First-principles data

compound	method	remark	ΔE for moving the solute from its most stable bulk Au site to the segregation site (negative = downhill) [eV]
diffusion of S along the Σ11 (113)[1-10] symmetric tilt GB in fcc Au	PBEsol	the same calculation in r2SCAN missed its lab check	-0.33